formula & space group & case & measured & theory & remark & result \\
\hline
tetragonal perovskite TiPbO$_{3}$ & - & under biaxial strain of +2% in the (110) plane & unstrained TiPbO3 (P4mm): a = 3.896 Å (perovskite cell, c/a 1.063), density = 7.9 g/cm³ (single crystal) & PBEsol & - & lattice parameter a 3.895 angstrom; c 4.274 angstrom; ρ$_{calc}$ 7.766 g cm⁻³; avg. NN distance r$_{NN}$ 1.998 angstrom; minimum distance from Pb to its nearest neighbors 2.499 angstrom; largest Pb–ligand distance in the first coordination shell 2.853 angstrom \\
ordered WS$_{1.75}$Te$_{0.25}$ & No. 156 & - & - & PBE+D3(BJ) & - & lattice parameter a 3.193 angstrom; c 24.67 angstrom; ρ$_{calc}$ 8.288 g cm⁻³; avg. NN distance r$_{NN}$ 2.437 angstrom; minimum distance from W to its nearest neighbors 2.399 angstrom; largest W–ligand distance in the first coordination shell 2.705 angstrom \\
SbNb$_{2}$AsO$_{10}$ & No. 6 & under biaxial strain of +2.4% in the (001) plane & - & r2SCAN & - & lattice parameter a 3.946 angstrom; b-axis lattice constant 3.818 angstrom; c 12.50 angstrom; ρ$_{calc}$ 4.785 g cm⁻³; avg. NN distance r$_{NN}$ 1.878 angstrom; minimum distance from As to its nearest neighbors 1.714 angstrom \\
ReMoS$_{4}$ & No. 160 & pressure: 1.5 GPa & - & r²SCAN+D3(BJ) & - & lattice parameter a 3.201 angstrom; c 35.31 angstrom; ρ$_{calc}$ 6.523 g cm⁻³; avg. NN distance r$_{NN}$ 2.390 angstrom; minimum distance from S to its nearest neighbors 2.373 angstrom; largest S–ligand distance in the first coordination shell 2.406 angstrom \\
MoWCSi & No. 25 & - & - & PBE & - & lattice parameter a 2.943 angstrom; b-axis lattice constant 3.060 angstrom; c 5.772 angstrom; ρ$_{calc}$ 10.22 g cm⁻³; avg. NN distance r$_{NN}$ 2.290 angstrom; minimum distance from Mo to its nearest neighbors 2.211 angstrom \\
ordered GaSe$_{0.75}$S$_{0.25}$ & No. 156 & P3m1 ordering, 17% unlike pairs & - & PBE+D3(BJ) & - & lattice parameter a 3.727 angstrom; c 15.70 angstrom; ρ$_{calc}$ 4.817 g cm⁻³; avg. NN distance r$_{NN}$ 2.436 angstrom \\
In4GaN3As2 & R3m & at 5 GPa & - & PBE & - & lattice parameter a 3.692 angstrom; c 47.65 angstrom; ρ$_{calc}$ 6.385 g cm⁻³; avg. NN distance r$_{NN}$ 2.230 angstrom; minimum distance from In to its nearest neighbors 2.136 angstrom; largest In–ligand distance in the first coordination shell 2.559 angstrom \\
Cu$_{7}$Ag$_{2}$NiPt$_{2}$ & No. 25 & under biaxial strain of +1% in the (001) plane & - & LDA & - & lattice parameter a 3.683 angstrom; b-axis lattice constant 3.722 angstrom; c 10.90 angstrom; ρ$_{calc}$ 12.33 g cm⁻³; avg. NN distance r$_{NN}$ 2.554 angstrom; minimum distance from Pt to its nearest neighbors 2.540 angstrom \\
EuSiCO & P3m1 & - & - & LDA & - & lattice parameter a 3.631 angstrom; c 5.376 angstrom; ρ$_{calc}$ 5.627 g cm⁻³; avg. NN distance r$_{NN}$ 1.972 angstrom \\
ordered IrNiGe$_{0.5}$Si$_{1.5}$ & No. 6 & - & - & PBEsol & - & lattice parameter a 5.226 angstrom; b-axis lattice constant 3.461 angstrom; c 5.980 angstrom; ρ$_{calc}$ 10.11 g cm⁻³; avg. NN distance r$_{NN}$ 2.349 angstrom; cell angle beta (conventional cell) 90.02 deg \\
NiO & No. 166 & - & a = 4.18 Å (NaCl type, rhombohedrally distorted), density = 6.79 g/cm³ (trigonal, 296 K, X-ray density) & PBE & - & lattice parameter a 2.970 angstrom; c 7.229 angstrom; ρ$_{calc}$ 6.738 g cm⁻³; avg. NN distance r$_{NN}$ 2.096 angstrom; minimum distance from Ni to its nearest neighbors 2.096 angstrom; largest Ni–ligand distance in the first coordination shell 2.096 angstrom \\
ZrHfO4 & P-4m2 & +1% biaxial strain in the (001) plane & - & PBE & - & lattice parameter a 3.648 angstrom; c 5.241 angstrom; ρ$_{calc}$ 7.946 g cm⁻³; avg. NN distance r$_{NN}$ 2.086 angstrom; minimum distance from Zr to its nearest neighbors 2.088 angstrom; largest Zr–ligand distance in the first coordination shell 2.088 angstrom \\
ordered W$_{0.25}$Mo$_{0.75}$Te$_{2}$ & No. 44 & - & - & rev-vdW-DF2 & - & lattice parameter a 3.535 angstrom; b-axis lattice constant 28.14 angstrom; c 6.123 angstrom; ρ$_{calc}$ 8.138 g cm⁻³; avg. NN distance r$_{NN}$ 2.732 angstrom; minimum distance from Mo to its nearest neighbors 2.731 angstrom \\
AlInNSb & No. 8 & - & - & rVV10 & - & lattice parameter a 17.95 angstrom; b-axis lattice constant 3.269 angstrom; c 5.886 angstrom; ρ$_{calc}$ 5.430 g cm⁻³; avg. NN distance r$_{NN}$ 2.198 angstrom; cell angle beta (conventional cell) 100.6 deg \\
SnCr$_{3}$As$_{7}$ & No. 2 & - & - & PBE & - & lattice parameter a 6.691 angstrom; b-axis lattice constant 6.817 angstrom; c 11.20 angstrom \\
GeSiCSn & No. 156 & under biaxial strain of -1% in the (0001) plane & - & PBEsol & - & lattice parameter a 3.668 angstrom; c 6.192 angstrom; ρ$_{calc}$ 5.328 g cm⁻³; avg. NN distance r$_{NN}$ 2.091 angstrom; minimum distance from Sn to its nearest neighbors 2.237 angstrom; largest Sn–ligand distance in the first coordination shell 2.237 angstrom \\
ordered Hf$_{0.5}$Ti$_{0.5}$S$_{2}$ & No. 164 & under biaxial strain of +2% in the (0001) plane & - & PBE+D3(BJ) & - & lattice parameter a 3.569 angstrom; c 11.18 angstrom; ρ$_{calc}$ 4.775 g cm⁻³; avg. NN distance r$_{NN}$ 2.496 angstrom; minimum distance from S to its nearest neighbors 2.459 angstrom; largest S–ligand distance in the first coordination shell 2.534 angstrom \\
Li6CoMnN4 & I222 & - & - & PBEsol & doubtful & lattice parameter a 4.631 angstrom; b-axis lattice constant 4.752 angstrom; c 9.387 angstrom; ρ$_{calc}$ 3.401 g cm⁻³; avg. NN distance r$_{NN}$ 1.959 angstrom; minimum distance from Li to its nearest neighbors 2.013 angstrom \\
Mn$_{4}$LaBa$_{2}$O$_{8}$ & No. 65 & - & - & PBE+U & - & lattice parameter a 4.154 angstrom; b-axis lattice constant 28.00 angstrom; c 4.034 angstrom \\
Heusler SnNi$_{2}$Mg & - & - & a = 6.109 Å (Cu2AlMn type (L21)) & PBEsol & - & lattice parameter a 6.092 angstrom; ρ$_{calc}$ 7.648 g cm⁻³; avg. NN distance r$_{NN}$ 2.638 angstrom \\
ordered MoS$_{0.5}$Se$_{0.5}$Te & No. 156 & - & - & PBE+D3(BJ) & - & lattice parameter a 3.348 angstrom; c 13.05 angstrom; ρ$_{calc}$ 7.319 g cm⁻³; avg. NN distance r$_{NN}$ 2.586 angstrom \\
TiLa$_{2}$BaO$_{6}$ & No. 155 & pressure: 4 GPa & - & PBE & - & lattice parameter a 6.148 angstrom; c 15.77 angstrom; ρ$_{calc}$ 5.397 g cm⁻³; avg. NN distance r$_{NN}$ 2.100 angstrom; volume change -5.573 % \\
ordered Si$_{0.5}$Ge$_{0.5}$ & No. 156 & - & - & PBEsol & - & lattice parameter a 3.919 angstrom; c 9.598 angstrom; ρ$_{calc}$ 3.929 g cm⁻³; avg. NN distance r$_{NN}$ 2.391 angstrom; shortest interatomic distance involving Si 2.383 angstrom \\
ordered Ge$_{0.875}$Si$_{0.125}$ & No. 156 & - & - & PBEsol & - & lattice parameter a 3.988 angstrom; c 13.09 angstrom; ρ$_{calc}$ 4.942 g cm⁻³; avg. NN distance r$_{NN}$ 2.434 angstrom \\